Within r2SCAN+rVV10, a 2-atom Co cluster on α-cristobalite SiO2(101) with 4.9 Cl per nm² (lowest heaped or upright form) is found to have a minimum Co–Co distance within the cluster of 2.18 Å, a shortest adsorbate–Cl(surface) distance of 2.35 Å, a Bader net charge on the supported cluster (positive = electron-deficient) of 0.10 e, a cluster net spin magnetic moment from Hirshfeld analysis of 4.0 μ_B and an adhesion energy relative to the free cluster frozen in its supported geometry (positive = bound) of 0.66 eV.